First-principles data

[rev-vdW-DF2] Si(111), with one H on each top Si atom, ordered monolayer of the alkene C8H7F9 (Si-H* + R-CH=CH2 → Si-CH2CH2R*, R = 1H,1H,2H,2H-perfluorohexyl), 3.13 molecules per nm², 2 per cell (remark: not checked against measurements): reaction energy per molecule (from the uncoated surface and the gas, negative if favourable) = -1.82 eV, reaction energy per area (from the uncoated surface and the gas, negative if favourable) = -5.7 eV/nm²
[HSE06 ΔSCF on r²SCAN+rVV10 geometries] bare monoclinic HfO2(-111), W atom (in F5W; bonded to 5 F, and to 2 O of the surface) of the adsorbed product of the step WF6 → WF5* + F*, coverage 0.76 per nm² (remark: not checked against measurements; the product may have lower forms; less sure, as electrons probably drifted into a level that the hole pulls down; less sure for a transition metal in a compound): core-level W 4f7/2 binding-energy shift (relative to W bonded to 6 F in gaseous WF6) = -3.43 eV
[r2SCAN meta-GGA] a Si dangling bond (backed by three C) near the interface of SiO2 on 4H-SiC(1-100), 0.2 Å into the 4H-SiC from interface 1, total charge 0, reaction: Si• + H2O → Si-OH + H (remark: one path at one site in one model; the products have a lower arrangement; only H's modes are counted; not checked against measurements): zero-point correction to the forward barrier (with hydrogen) = -0.232 eV, zero-point correction to the forward barrier (with deuterium) = -0.164 eV, zero-point correction to the reverse barrier (with hydrogen) = -0.019 eV, zero-point correction to the reverse barrier (with deuterium) = -0.013 eV, zero-point correction to the reaction energy (with hydrogen) = -0.213 eV, zero-point correction to the reaction energy (with deuterium) = -0.151 eV
[RPBE] C diffusion along the Σ7 (0001) twist grain boundary in hcp Ru (remark: the same calculation in r2SCAN missed its lab check): energy of the substitutional C above the most stable state of C there = 1.85 eV, energy of the interstitial C above the most stable state of C there = 0.00 eV
[r2SCAN meta-GGA] Ru2Al3 in I4/mmm, Au dopant on an Al site, the lowest of the inequivalent sites, rich limits set by the pure elements or spontaneous vacancies, ignoring other compounds (remark: not checked against measurements): solution energy (Ru-rich, Au from bulk Au) = 1.09 eV, solution energy (Al-rich, Au from bulk Au) = 2.37 eV
[r²SCAN+rVV10] clean Si(001)-2×1, with its top layer of Sb, neutral S atom on Si's site, 2.36 nm² cell (remark: this method missed its lab check; may include the trapping of the dopant's carrier; the dopant has lost some of that site's bonds): segregation energy from the ninth atomic layer to the second atomic layer (negative if favourable) = -0.78 eV, segregation energy from the ninth atomic layer to the fourth atomic layer (between the dimer rows) (negative if favourable) = 0.05 eV
[HSE06 on r²SCAN geometries] amorphous Ga-Zn oxide (Ga:Zn = 2:1), O atom (bonded to 2 Ga and 1 Zn; 3.02 Å from the defect) at interstitial H (charge -1; as a hydroxyl; nearest metals Zn at 2.3 Å, Ga at 2.4 Å, Ga at 2.5 Å, Zn at 2.6 Å and Ga at 3.3 Å) (remark: such values missed their lab check; a learned potential made the glass; it may ionize in a larger cell; metals trap two of the electrons): quadrupole coupling C_Q of ¹⁷O = 5.38 MHz
[HISS] interstitial H in amorphous In-W-Zn oxide (In:W:Zn = 3:1:2), mean over samples, Fermi level at the conduction band minimum, against ½H2 (remark: a learned potential made the glass; the activation energy is too high, to judge by measurements on In-Ga-Zn oxides): lowest formation energy plus long-range migration barrier (charge +1) = 0.94 eV